First-principles data

r2SCAN + transition-state theory predicts that a-In-Ga-Zn-O (In:Ga:Zn = 1:2:1) containing an H_i defect (model 7 (171 atoms/cell)) (remark: a learned potential made the glass; the activation energy is too high, to judge by measurements) has a log10 of the defect diffusion coefficient in cm²/s at 100 °C, with the Fermi level at the CBM and trapping at charge -1 of -17.7, a log10 of the defect diffusion coefficient in cm²/s at 300 °C, with the Fermi level at the CBM and trapping at charge -1 of -12.0 and a log10 of the defect diffusion coefficient in cm²/s at 400 °C, with the Fermi level at the CBM and trapping at charge -1 of -10.5.

HSE06 ΔSCF on r2SCAN geometries gives an O atom (neighbours Ga at 1.82 Å (which has 5 O), Ga at 1.83 Å (5 O), Zn at 1.97 Å (4 O); 2.44 Å from the defect) at an O vacancy holding two H (charge 0; as two H on metals; the missing O was bonded to 2 Ga and 2 Zn; nearest metals Zn at 1.8 Å, Ga at 2.0 Å, Ga at 2.1 Å, Zn at 2.3 Å and Ga at 3.3 Å) in amorphous oxide of Ga and Zn in the atomic ratio 5:1 (remark: not checked against measurements; a learned potential made the glass) an O 1s XPS binding energy shift vs. the mean over O atoms in the defect-free film of -0.48 eV.

r2SCAN predicts that an O atom (bonded to 2 Ga and 2 Zn; 2.25 Å from the defect) at interstitial H (charge -1; as a hydroxyl; nearest metals Ga at 2.6 Å, In at 2.7 Å, In at 2.7 Å, In at 2.9 Å and Zn at 3.0 Å) in amorphous InGaZnO4 of low density (5.24 g/cm³) (remark: such values missed their lab check; a learned potential made the glass; metals trap two of the electrons, and in HSE06 such forms are almost never as stable as charge +1; includes a lasting rearrangement of the glass) has a ¹⁷O C_Q of 3.11 MHz and an asymmetry η_Q of the quadrupole coupling tensor of 0.66.

optB88-vdW//r2SCAN+rVV10 predicts that the reaction MoCl5 → MoCl4* + Cl* at a full inhibitor layer of acetylacetone (enol) (bound by Hacac + OH* → C5H7O2* + H2O; 2.8 per nm²) on wz-CoO(0001) with 5.7 bridging OH nm⁻², as a model of the native oxide on cobalt (1.40 nm² supercell) (remark: not checked against measurements; its electronic state is in doubt; other bonds change too; this method nearly closes the oxide's gap) has a ΔE_rxn (separated reactants → adsorbed products) of -2.77 eV.

PBEsol gives wurtzite AlN co-doped with Ca (8.33% of cation sites) and Hf (8.33% of cation sites) ((0001) film, +1% biaxial strain, one Al40Ca4Hf4N48 SQS) (remark: the same calculation in r2SCAN+rVV10 missed its lab check) an in-plane optical dielectric constant (perpendicular to c) of 5.03 and an electronic contribution-only relative permittivity ε_∞,33, 3 ∥ c of 5.31.

r2SCAN predicts that monoclinic (P21/c) ZrO2 with Al on 6.25% of the cation sites, Sc on 6.25% of the cation sites and compensating vacancies on 3.12% of the O sites (stress-free, one quasi-random Zr28Al2Sc2O62 cell) (remark: not checked against measurements; a more distorted form of the stress-free polar phase is lower) has an E − E_Pca2_1 of -51.0 meV per formula unit.

r2SCAN on HSE06 geometries gives F substituting for O adjacent to an interstitial H atom in corundum (alumina) (charge -1, spin 1/2, about C1 symmetry, nucleus: Al with 1 F at 1.82 Å and 5 O at 1.91 to 2.06 Å, 2.66 Å from the atom with the most spin) (remark: this charge is never the stable one) an aluminum-27 nuclear quadrupole coupling eQV_zz/h of 3.62 MHz and a Voronoi atomic spin population ρ of 0.153 electrons.

HSE06 gives Ag substituting for Ti in rutile (titanium dioxide) (net magnetization 1 μB (q = -2), 0 μB (q = -3)) (remark: depends on the cell's size) a (−2/−3) charge transition level above the VBM of 1.81 eV and a (−2/−3) charge transition level below the CBM of 1.61 eV.

ωB97M-V//ωB97X-D3(BJ) predicts that the gas-phase ion-pair formation e⁻ + Sn(allyl)2 → Sn(allyl)⁺ + allyl⁻ + e⁻ (remark: not checked against measurements) has an E_th (thermochemical, 0 K) of 7.67 eV.

r2SCAN+rVV10 gives an isolated slab with 5 metal-atom layers built from bulk antipolar Pbca ZrO2 in the (211) orientation (indexing cell 10.1 × 5.3 × 5.1 Å, biaxial strain: -1.5%, adsorbates: none) (remark: not checked against measurements) a surface energy (mean of both faces, relative to the equally strained crystal) of 1.41 J/m², an excess energy over the strain-free bulk monoclinic polymorph (P21/c) of 431.0 meV per cation, an energy of the corresponding bulk at the same strain with respect to unstrained monoclinic (P21/c) bulk of 41.0 meV per cation and a size of the vacuum-level shift from one face to the other of 0.00 eV.

r2SCAN+rVV10 gives polar o-HfO2 co-doped with cation-site Y (3.12%) and anion-site F (1.56%) (zero stress, single Hf31YO63F SQS cell, homogeneous polarization switching with polar and spacer layers interchanged) (remark: this method missed its lab check; another path to the same state is lower; real films switch at far lower fields) an E_c (intrinsic, max. path slope, forward) of 17.4 MV/cm and an intrinsic E_c from the steepest slope of the path (backward) of 15.5 MV/cm.

r2SCAN+rVV10//rev-vdW-DF2 predicts that the decomposition of surface-bound CH3NCCH2 to surface-bound CH3NCCH and hydrogen adatom on Ru(10-11) (remark: not checked against measurements) has an energy of reaction with all species adsorbed separately of -0.40 eV.

LDA gives Mg-substituted wurtzite ZnO (50% of all cation sites) with substitution limited to every second c-plane cation layer (stress: 0, cell: Zn24Mg24O48, polarization switching: homogeneous, path: via layered hexagonal) (remark: not checked against measurements) a polarization reversal barrier of 31.7 meV per formula unit and a ΔE between final and initial polarization states, E_final − E_initial, with dopants kept on their original sites of 0.1 meV per formula unit.

harmonic transition-state theory on rev-vdW-DF2 predicts that the reaction Ni(cyclo[CCHCHCHCH])* → Ni* + cyclo[CCHCHCHCH]* on Ni/Si-terminated NiSi(111) (remark: this method missed its lab check on barriers; the saddle is mainly another motion than the bond's breaking) has a lg(k_fwd/s⁻¹) at 200 °C of 3.7, a lg(k_fwd/s⁻¹) at 300 °C of 5.4, a lg(k_fwd/s⁻¹) at 400 °C of 6.5 and a base-10 logarithm of the per-site reverse rate constant in s⁻¹ at 300 °C and unit coverages of 6.9.

transition-state theory on rev-vdW-DF2//r2SCAN+rVV10 (no better than guessing on published processes) gives the initial uptake of (diisopropylamino)silane after the inhibitor (dimethylamino)trimethylsilane (100 Pa; a full layer wherever it stays) on clean W(110) vs. a-Si3N4 bearing 4.3 NH2/nm² and 4.3 NH/nm² (p_precursor = 10 Pa) (remark: this method missed its lab check on sticking probabilities; first steps on ideal surfaces, not a film's selectivity; one patch of a glass that a learned potential made; the slab has a lower form; this approach missed its lab check on selectivity; uptake on Si3N4 may be too low; uptake on W(110) may be too high) a base-10 logarithm of the uptake rate on W(110) relative to Si3N4 at 150 °C of 13.3, a base-10 logarithm of the uptake rate on W(110) relative to Si3N4 at 250 °C of 12.0 and a base-10 logarithm of the uptake rate on W(110) relative to Si3N4 at 350 °C of 11.1.

BEEF-vdW on rescaled rev-vdW-DF2 geometries gives N substituting for one Nb atom at a depth of 0.7 Å in Si-terminated NbSi2(10-12) (N moves off-site on relaxation) (remark: the same calculation in rev-vdW-DF2 missed its lab check on pure metals; metastable, as a structure with a displaced host atom lies lower) a formation energy of substitutional N at the Nb site relative to NH3(g) − 3/2 H2(g) and Nb(s) of 3.21 eV and an energy of segregation from the corresponding site 4.1 Å deep to this site (negative if favorable) of -2.07 eV.

r2SCAN predicts that Mo-substituted ZnO (P63mc, Zn-site dopant fraction 2.08%, dopant density 8.8×10²⁰ cm⁻³) (neutral dopants on a regular lattice, r2SCAN cell of the dopant-free crystal, SOC off) (remark: not checked against measurements; the Fermi level is uncertain) has an E_F − E_CBM of 1.441 eV.

r2SCAN-D4//ωB97X-D3(BJ) gives the gas-phase electron-impact dissociative ionization e + SrCl2 → SrCl⁺ + Cl + 2e (remark: not checked against measurements) an E_th (thermochemical, 0 K) of 10.40 eV.

HSE06-D3(BJ)//r2SCAN+rVV10 predicts that the reaction O-H* + Hf(MeCp)2Me(OMe) → O-Hf(MeCp)2(OMe)* + CH4 (Hf(MeCp)2Me(OMe) = methoxo(methyl)bis(methylcyclopentadienyl)hafnium) at a full inhibitor layer of acetylacetone (enol) (bound by Hacac + OH* → C5H7O2* + H2O; 3.3 per nm²) on amorphous HfO2 with 6.7 OH/nm² (1.19 nm² supercell) (remark: not checked against measurements; a higher saddle may lie on the way; a spectator ligand has slipped on or left its metal; a surface atom is drawn up, over an unknown barrier; an unconfirmed saddle; one patch of a glass that a learned potential made) has an energy of the transition state with respect to the separated reactants of 2.03 eV, a barrier height measured from the adsorbed state of 2.85 eV and a ΔE_TS, inhibited minus uninhibited surface, each at its best site of 2.70 eV.

PBEsol ΔSCF on r2SCAN geometries predicts that a substitutional Ge atom adjacent to an interstitial Na atom in silicon-I (charge +1, atom: Ge with 4 Si at 2.35 to 2.48 Å and 1 Na at 2.51 Å, part of the defect) (remark: such values missed their lab check; one k-point can split like atoms by about 0.3 eV) has a Ge 2p core-level binding energy shift relative to substitutional Ge on the Si site in charge state 0 of 0.47 eV.

RPBE//rev-vdW-DF2 predicts that the reaction Ti(N(CH3)2)2Cl2* → Ti(CH3NCH2)(N(CH3)2)Cl2* + H* on Al-terminated γ-TiAl(110) (remark: this method puts whole depositions too far uphill) has an energy of reaction with all species adsorbed separately of 0.30 eV.

CCSD(T)//ωB97X-D3(BJ) predicts that gaseous RuBr3 (name: ruthenium tribromide) (remark: not checked against measurements) has a VIE of 9.13 eV, an EA_v of 3.17 eV, an adiabatic electron affinity EA_ad of 3.86 eV and an E(neutral) − E(anion) at the anion's equilibrium geometry of 4.14 eV.

r2SCAN gives a self-supporting film (orientation (111), thickness 1.07 nm) of NiAl (nickel monoaluminide) (space group Pm-3m) (13 atomic layers, Al-terminated on both sides, ordered N adlayer of 7.1 atoms/nm² on the top surface) (remark: this method missed its lab check on elements' work functions) a work function Φ averaged over both faces of 4.37 eV.

r2SCAN predicts that interstitial C at the coincidence interface of tetragonal MoSi2(110) with N-terminated wurtzite AlN(000-1) (1 solute per 0.71 nm², 4:9 surface unit cell match, twist angle 0.1°, AlN strain -2.8% and -3.1%) (remark: not checked against measurements; an idealized interface, with no sites tried inside the AlN; the fracture surfaces are metastable; the conductor would break within itself first; includes a transfer of charge that parted faces wouldn't have) has an E_seg,FS (interstitial site in bulk MoSi2, solute on the AlN fracture surface, negative if favourable) of -6.10 eV.